First-principles data

* gas-phase protolysis Ta((CH3)3CN)(N(CH3)2)3 + CH3CH(CH3)OH → Ta(CH3CH(CH3)O)((CH3)3CN)(N(CH3)2)2 + HN(CH3)2: ωB97X-D3(BJ) d(Ta-N) for the reacting bond of reactant 1 2.00 Å, Mayer bond order in reactant 1 of the Ta–N bond involved in the reaction 1.06, Hirshfeld atomic charge on tantalum in reactant 1 0.67 e, reacting H-O bond distance in reactant 2 0.96 Å, Mayer's bond order for the reacting hydrogen-oxygen bond in the second-listed reactant 0.98